O loss from cyclo[CCH(O)CHCHCH]* to the surface, giving cyclo[CCHCHCHCH]* + O*, on Cu(111); rev-vdW-DF2; length of the breaking O-C bond in the transition state 2.00 Å; imaginary frequency of the transition state (magnitude, rigid slab) 338 cm⁻¹; q_ads(TS), net Bader charge -1.17 e; ZPVE correction to the forward barrier height -0.06 eV
dissociation of adsorbed HCOOH into adsorbed CHOH and O on CH2CHCHCH2-precovered Mo(110) (1.8 CH2CHCHCH2 per nm²), slab cell with a surface area of 1.12 nm²; rev-vdW-DF2 (remark: the layer has a lower arrangement that the search missed; the barrier may be too high, as the path starts above the reactants' lowest state); length of the breaking O-C bond in the transition state 1.76 Å; imaginary frequency of the transition state (magnitude, rigid slab) 246 cm⁻¹; q_ads(TS), net Bader charge -1.05 e; ZPVE correction to the forward barrier height -0.03 eV